Bi₂Sb₃P₃ in P1 | r²SCAN+rVV10 | net magnetization: 0.00 μB/atom
PdAs₂S₄ in C2/m | r²SCAN+rVV10 | net magnetization: 0.00 μB/atom
Mn₃RhH in P-4m2 | r2SCAN | net magnetization: 0.00 μB/atom
Sn₄As₂Se in C2/m | r²SCAN+rVV10 | net magnetization: 0.00 μB/atom
InNbRuS₅ in I-4 | r²SCAN+rVV10 | net magnetization: 0.00 μB/atom
RbScCl₃ in P6₃/mmc | HSEsol | net magnetization: 0.00 μB/atom
Sc₂IrO₆ in P-31m | r²SCANh (remark: the magnetic order is undecided) | net magnetization: 0.00 μB/atom
GeW₂O₇ in P-1 | r²SCAN+U+rVV10 | net magnetization: 0.00 μB/atom
CuWO₄ (copper tungstate) in C2/c | r²SCAN+U | net magnetization: 0.00 μB/atom
CuNi₂PtO₅ in P2/m | r²SCAN+U | net magnetization: 0.06 μB/atom
KNaTiF6 in P312 | r2SCAN | net magnetization: 0.00 μB/atom
TaVSbTe₆ in C2/c | r²SCAN+rVV10 | net magnetization: 0.00 μB/atom
Cu₂MoTe₅ in P-1 | r²SCAN+rVV10 | net magnetization: 0.00 μB/atom
Nd₄CuMn₃P₃O₄Te in P4/nmm | r2SCAN (remark: 4f moments left out) | net magnetization: 0.00 μB/atom
ZnNi2ZrO5 in C2 | r²SCAN+U (remark: the magnetic order is undecided) | net magnetization: 0.00 μB/atom
FeGaB in Pnma | r2SCAN | net magnetization: 0.00 μB/atom
alpha-lithium aluminum hydride in P2₁/c | r²SCANh | net magnetization: 0.00 μB/atom
AuSe (gold monoselenide) in C2/m | r2SCAN | net magnetization: 0.00 μB/atom
Ba₂Mg₃Sn₂ in Cmcm | r2SCAN | net magnetization: 0.00 μB/atom
Pa₂GaAs in Cmcm | r2SCAN (remark: the magnetic order is undecided) | net magnetization: 0.00 μB/atom
Cu₇PtO₆ in C2/m | r²SCAN+U | net magnetization: 0.00 μB/atom
ScCr₂Zn in P4/nmm | r2SCAN | net magnetization: 0.00 μB/atom
LiNi₂Fe₂ScO₄(BO₃)₂ in Pbam | r²SCAN+U | net magnetization: 0.00 μB/atom
ZnIn2GeN4 in I-4 | r2SCAN | net magnetization: 0.00 μB/atom
HfTa₂Co₉ in P-3m1 | r2SCAN | net magnetization: 0.54 μB/atom
Mn₂IrPd₂Cu in P-4m2 | r2SCAN (remark: the magnetic order is undecided) | net magnetization: 0.00 μB/atom
Mg₂Ge₂O₄(O₂) in C2 | r2SCAN | net magnetization: 0.00 μB/atom
Ga₂B in P-1 | r2SCAN | net magnetization: 0.00 μB/atom
Mn₂Ti₆N₉ in P-31m | r2SCAN | net magnetization: 0.53 μB/atom
ZnTi2GeS6 in I41/amd | r²SCAN+rVV10 | net magnetization: 0.00 μB/atom
Y₄B in R-3m | r2SCAN | net magnetization: 0.44 μB/atom
K₃Mn₅Al₂Ti₂O₁₈ in P1 | r²SCAN+rVV10 (remark: the magnetic order is undecided) | net magnetization: 0.00 μB/atom